Simulation summary

Compound	Symmetry	Case	Theory	Remark	Result
zinc-blende ZnSe	F-43m	interstitial N	r2SCAN with HSE06 band edges	a lower state may be missing	ZPL position for electron capture by a center of charge +1 1.72 eV; lattice relaxation energy for electron capture by the +1 charge state 0.42 eV; average phonon energy ⟨ħω⟩ for electron trapping at a defect of charge +1 48 meV; classical barrier for electron capture by multiphonon emission at a center of charge +1 1.00 eV; emission linewidth at room temperature for electron capture by the +1 charge state 0.39 eV
amorphous In-Ga-Zn-O (In:Ga:Zn = 5:1:3)	-	O atom (bonded to 2 In, 1 Ga and 1 Zn; 3.92 Å from the defect) at interstitial H (charge -1; as a hydroxyl; nearest metals Zn at 2.4 Å, In at 2.6 Å, Zn at 2.6 Å, In at 2.7 Å and Zn at 2.9 Å)	HSE06 on r2SCAN geometries	such values missed their lab check; a learned potential made the glass; it may ionize in a larger cell; metals trap two of the electrons, and in HSE06 such forms are almost never as stable as charge +1; includes a lasting rearrangement of the glass	C_Q(¹⁷O) -1.84 MHz
gaseous SiClBr	-	name: bromochlorosilylene	B2GP-PLYP-D3(BJ)//ωB97X-D3(BJ)	not checked against measurements	EA_vert 1.02 eV; adiabatic electron affinity (EA_a) 1.31 eV; vertical photodetachment energy of the anion 1.51 eV
β-N4Si3	-	(Ge_Si + V_Si) complex, charge -1, spin 1/2, about C1 symmetry, nucleus: Ge with 4 N at 1.80 to 1.87 Å, part of the defect, 3.73 Å from the atom with the most spin	DD-PBE0 on HSE06 geometries	the isotropic part lacks core polarization	isotropic ⁷³Ge hyperfine constant -0.03 MHz; uniaxial part (A∥ − A_iso)/2 of the Ge-73 hyperfine tensor -0.05 MHz
a free-standing (11-20) film of 6 cation layers cut from α (corundum, R-3c) Al2O3	-	indexed on a 4.8 × 4.8 × 13.0 Å cell, with 1 NH3 taken up on each face per 36 Å² cell	one-shot HSE06 on r2SCAN+rVV10 orbitals and geometries	not checked against measurements; sensitive to the arrangement of H; the k-mesh can miss a band edge	VBM depth below the mean vacuum level of the two faces 6.55 eV; average electron affinity (EA) of the top and bottom surfaces 1.08 eV; theoretical electronic band gap (counting any surface states) 5.47 eV
amorphous Ta2O5 with 4.7 OH per nm²	-	reaction O-H* + HfCp2Me2 → O-Hf(C5H5)2Me* + CH4 (HfCp2Me2 = bis(cyclopentadienyl)dimethylhafnium), 1.27 nm² cell, gas at 10 Pa	transition-state theory on optB88-vdW//r2SCAN+rVV10	r2SCAN+rVV10 missed its lab check on sticking probabilities; one patch of a glass that a learned potential made; the saddle covers only part of the step; the slab has a lower form	Arrhenius parameter E_a for the rate constant from the adsorbed state at 250 °C 0.30 eV; common logarithm of the forward reaction rate coefficient (per second, from the adsorbed state) at 250 °C 9.6; log10 of the backward rate constant (s⁻¹) at 250 °C -9.8; lg of the reactive collision probability at the surface at 250 °C 0.0
wurtzite GaN	-	(Si_Ga + V_N) complex, net spin moment: 1 μB for charge +3, 0 μB for charge +2, metastable defect configuration for charge +3	r2SCAN meta-GGA	one charge is never the lowest (negative U); the pair isn't bound at some charges; one charge would lose its carrier to a band; such barriers missed their lab check, and real ones can be far lower	classical barrier for hole capture at charge state +2 (configuration-coordinate diagram) 0.49 eV
the reaction CHOH* → COH* + H* on Si-terminated CoSi2(111)	-	-	r2SCAN+rVV10//rev-vdW-DF2	not checked against measurements	ΔE_rxn (species adsorbed separately) 0.23 eV
bare Ru(0001)	-	S atom (in CH3S; bonded to C, and to 3 Ru of the surface) of reacted MeSH (split into CH3S (on Ru) and H (on Ru)), coverage 0.99 per nm²	r2SCAN ΔSCF on r2SCAN+rVV10 geometries	not checked against measurements; other products may be lower	core-level S 2p3/2 binding-energy shift (relative to S bonded to H and C in gaseous MeSH, after adding the adsorbate-free surface's work function) -1.53 eV; initial-state part of the S 2p3/2 shift (relative to S bonded to H and C in gaseous MeSH, after adding the adsorbate-free surface's work function) 2.48 eV; final-state (screening) part of the S 2p3/2 shift (relative to S bonded to H and C in gaseous MeSH, after adding the adsorbate-free surface's work function) -4.01 eV
alpha-quartz O2Si	No. 154	F_i center, ground-state configuration in each charge state	HSE06 hybrid DFT	the supercell may bias an open shell's anisotropy; not checked against measurements	CTL (0/-1) referenced to the valence band edge, cell volume changed hydrostatically by -1.5% 2.068 eV; CTL (0/-1) referenced to the valence band edge, cell volume changed hydrostatically by +1.5% 2.049 eV; thermodynamic transition level ε(0/-1) relative to the valence band maximum under +2% biaxial strain in the (001) plane 2.017 eV; (0/-1) charge transition level above the VBM at -1% strain under uniaxial stress along [100], most favorable defect orientation 2.060 eV; (0/-1) charge transition level above the VBM at +1% strain under uniaxial stress along [100], most favorable defect orientation 2.029 eV
gaseous NiF2	-	-	r2SCAN-D4//PBE0-D3(BJ)	-	E_BS(M_S = 0) − E(S = 1) 60.9 kJ mol⁻¹
3R-MoS2	R3m	C on S's site, on the 3a site with 3 Mo neighbours at a mean 2.40 Å	DD-RSH-CAM	-	trap level E_t − E_v (0/−) 0.69 eV; trap depth E_c − E_t (0/−) 0.69 eV
F atom loss from gaseous SFBr to form SBr	-	-	r2SCAN-D4//ωB97X-D3(BJ)	not checked against measurements	energy required to break the bond at T = 0 K 3.41 eV
extra Ca atom in FSG dielectric (SiOF) (7% F)	-	charge: +2, configurational average over supercells	DD-PBE0 on r2SCAN geometries	not checked against measurements; the glass is a bond-switching model	diffusion barrier for 10 Å of travel starting at the global-minimum site 0.98 eV
aqueous [NbO(C2H3O2)(OH)2(H2O)] complex	-	octahedral, singlet, ligand bound by 2 carboxyl O; ligand, in any protonation state: acetate	ωB97M-V/SMD//B3LYP-D4 with 12 explicit outer waters	-	total intrinsic atomic orbital (IAO) charge on the outer waters 0.06 e
bare Ge(100)-p(2×2) surface with asymmetric dimers	-	recoil ejection of Ge from the surface, outermost Ge atom (3 Ge–Ge bonds to the surface) given a recoil energy of 6.674 eV along the outward normal, 1.28 nm² cell, 0 K, single trajectory	r2SCAN molecular dynamics	-	increase in potential energy at t = 13.92 fs 0.82 eV; increase in potential energy at t = 25.88 fs 2.04 eV; increase in potential energy at t = 42.75 fs 3.37 eV; increase in potential energy at t = 63.22 fs 4.09 eV; increase in potential energy at t = 82.89 fs 4.45 eV; increase in potential energy at t = 109.53 fs 4.77 eV